## ZrP in Fm-3m
r²SCAN, from the Fermi surface results
mean plasma frequency: 6.72 eV

## TaBeB in I4₁md, #109
r²SCAN, from the Fermi surface results
mean plasma frequency: 2.18 eV

## NiNb₈PTe₈ in P2₁2₁2, #18
r²SCAN+rVV10, from the Fermi surface results
mean plasma frequency: 1.81 eV

## Zr₄O₅N in P-42m, #111
r²SCAN, from the Fermi surface results
mean plasma frequency: 2.97 eV

## ScHf₂TaC₄ in R-3m, #166
r²SCAN, from the Fermi surface results
mean plasma frequency: 3.50 eV

## Y₃O₂Cl in P6₃/mmc, #194
r²SCAN, from the Fermi surface results
mean plasma frequency: 1.60 eV

## Sr₃Ge₂N₂ in P2₁/m, #11
r²SCAN+rVV10, from the Fermi surface results
mean plasma frequency: 2.31 eV

## Mg2AuGa8 in P4/mmm
r²SCAN, from the Fermi surface results
mean plasma frequency: 7.45 eV

## tantalum(IV) oxide in I4₁/amd, #141
r²SCAN, from the Fermi surface results
mean plasma frequency: 5.32 eV

## D03 TaW₃
r²SCAN, from the Fermi surface results
mean plasma frequency: 7.03 eV

## Ta₃SiN₄ in Pm-3m, #221
r²SCAN, from the Fermi surface results
mean plasma frequency: 8.95 eV

## Y₂ZnS in Cmcm, #63
r²SCAN, from the Fermi surface results
mean plasma frequency: 3.27 eV

## Bi2OF3 in Pn-3m
r²SCAN+rVV10, from the Fermi surface results
mean plasma frequency: 3.15 eV

## NaSnS₂ in Fd-3m, #227
r²SCAN+rVV10, from the Fermi surface results
mean plasma frequency: 2.94 eV

## copper disulphide in P-42₁m, #113
r²SCAN, from the Fermi surface results
mean plasma frequency: 2.99 eV

## SrGaO₃ in Pm-3m, #221
r²SCAN, from the Fermi surface results
mean plasma frequency: 2.80 eV

## Cu₄Si in I4/m, #87
r²SCAN, from the Fermi surface results
mean plasma frequency: 7.39 eV

## Sr₂Ni₅Ge₃ in R-3m, #166
r²SCAN, from the Fermi surface results
mean plasma frequency: 4.81 eV

## MgAu4Zn3 in P4/mmm
r²SCAN, from the Fermi surface results
mean plasma frequency: 8.63 eV

## Zr₂CoGa₈ in P4/mmm, #123
r²SCAN, from the Fermi surface results
mean plasma frequency: 4.96 eV

## CuHgZn in Imma, #74
r²SCAN+rVV10, from the Fermi surface results
mean plasma frequency: 7.14 eV

## La₈Ti₃W₁₃O₅₁ in P3m1, #156
r²SCAN, from the Fermi surface results
mean plasma frequency: 2.74 eV

## Ag₃Zn₂In in P-3m1, #164
r²SCAN, from the Fermi surface results
mean plasma frequency: 7.59 eV

## PaTcGe in Pnma
PBEsol, from the Fermi surface results
mean plasma frequency: 1.93 eV